Computed values

a-SiO2 (1 OH per 6 Si, Si36O75H6 supercell), reaction Si-OH + H2O → Si-OH + H2O of one molecule with one Si-OH bond, at one 1.62 Å bond picked for a low transition state, with the attacked Si bonded to 4 O, and the leaving O to 1 H and 1 Si at an angle of 114° to the bond by transition-state theory on r2SCAN+rVV10 (remark: not checked against measurements; the glass is a bond-switching model; may be several orders of magnitude too high; the highest of 2 saddles; no tunnelling or back reaction) → log₁₀ of the elementary-step rate constant in s⁻¹ once the molecule has reached the bond, at 25 °C -11.1, log10(r/s⁻¹) for the per-bond rate r at 25 °C and an equilibrium gas pressure of 1 bar -11.1
bond scission of adsorbed NH2N that gives NHN* and H* on copper (111) by harmonic transition-state theory on optB88-vdW//rev-vdW-DF2 (remark: the same calculation in rev-vdW-DF2 missed its lab check on barriers) → log10(k_f/s⁻¹) at 200 °C 0.5, log10(k_f/s⁻¹) at 300 °C 2.6, log10(k_f/s⁻¹) at 400 °C 4.1, log10 of the reverse rate constant in s⁻¹ at 300 °C, per site at unit coverages 5.5
H adatom on Rh(111) precovered with 10.2 H atoms per nm², 1.57 nm² cell by r2SCAN+rVV10//rev-vdW-DF2 (remark: the same calculation in rev-vdW-DF2 missed its lab check on clean surfaces; the slab's lower magnetic state isn't used) → formation energy E_f with respect to gaseous H2 -0.60 eV
bare NiSi(010), in the setting Pnma, whose b is the shortest axis, F atom (bonded to Mo, and to Ni of the surface) of intact adsorbed MoF6, coverage 0.89 per nm² by r2SCAN ΔSCF on r2SCAN+rVV10 geometries (remark: not checked against measurements; the thin slab distorts; the surface is metastable, as it has a lower form; partly dissociated, with a bond stretched by over 18%; at best metastable, as a reacted form is lower) → ΔE_B(F 1s) relative to Mo-bonded F in MoF6 gas with the surface's pre-adsorption work function added -4.11 eV, F 1s CLS in the initial-state approximation, relative to F bonded to Mo in gas-phase MoF6, after addition of the adsorbate-free slab's work function -1.73 eV, electronic relaxation part of the work-function-corrected fluorine 1s XPS shift vs. F attached to Mo in MoF6 vapour (Φ of the adsorbate-free surface added) -2.38 eV
amorphous In-Zn oxide (In:Zn = 2:1), In atom (bonded to 5 O at 2.05 to 2.28 Å), defect-free, quenched sample 1 by r2SCAN with semicore states (remark: such values missed their lab check, which had only other elements; a learned potential made the glass) → C_Q(¹¹⁵In) -239 MHz
amorphous In-Ga-Zn-O (In:Ga:Zn = 10:1:1), In atom (bonded to 5 O at 2.11 to 2.23 Å), defect-free, quenched sample 1 by LAK on r2SCAN geometries (remark: such values missed their lab check, which had only other elements; a learned potential made the glass) → C_Q(¹¹⁵In) 177 MHz
gaseous Nb(OMe)3, name: trimethoxoniobium by PBE0-D3(BJ)//ωB97X-D3(BJ) (remark: not checked against measurements) → ionization energy without geometry relaxation 5.62 eV, adiabatic ionization energy (AIE) 5.55 eV, adiabatic electron affinity EA_ad 0.14 eV, vertical detachment energy of the anion 0.29 eV
electron-induced loss of a singly charged fluorine cation from gas-phase IrFCl2 leaving neutral IrCl2 and 2 free electrons by PBE0-D3(BJ)//ωB97X-D3(BJ) (remark: not checked against measurements) → thermochemical threshold at 0 K 20.64 eV
gas-phase reaction HfCl3(NHEt) → HfCl3(NH2) + C2H4 by transition-state theory on ωB97M-V//PBE0-D3(BJ) (remark: not checked against measurements) → lg(k∞/s⁻¹) at T = 200 °C -21.2, lg(k∞/s⁻¹) at T = 300 °C -15.0, lg(k∞/s⁻¹) at T = 400 °C -10.7
reaction RhCp(CO)2(g) + 2 Al(C2H5)3(g) → RhAl(s) + AlCp(g) + 6 C2H4(g) + 2 CO(g) + 3 H2(g) by RPBE//rev-vdW-DF2 (remark: this method missed its lab check, putting depositions too far uphill) → reaction energy (electronic) 4.58 eV, ΔG_rxn (200 °C, each gas at 1 bar) -1.96 eV, ΔG_rxn (300 °C, each gas at 1 bar) -3.12 eV, ΔG_rxn (400 °C, each gas at 1 bar) -4.26 eV
an isolated pair of neutral S and Br atoms, lowest electronic state found, relative to the separate atoms by scalar-relativistic PBE0 (remark: not checked against measurements) → two-body interaction energy at 0.2 Å separation 10454.1 eV, two-body interaction energy at 0.25 Å separation 6430.9 eV, two-body interaction energy at 0.3 Å separation 4171.6 eV, two-body interaction energy at 0.35 Å separation 2851.0 eV, two-body interaction energy at 0.4 Å separation 2042.3 eV, two-body interaction energy at 0.45 Å separation 1511.9 eV
gaseous GeEtCl3⁻, doublet, anion of: trichloro(ethyl)germane by ωB97X-D3(BJ) → net atomic charge of germanium in the Hirshfeld scheme 0.23 e, Hirshfeld (stockholder) charge of the coordinated ethyl group -0.19 e, min. signed Hirshfeld charge on one Cl atom -0.38 e, maximum Hirshfeld partial charge among the Cl atoms -0.28 e, net Hirshfeld spin population at the Ge site 0.47, Hirshfeld spin pop. on Et 0.07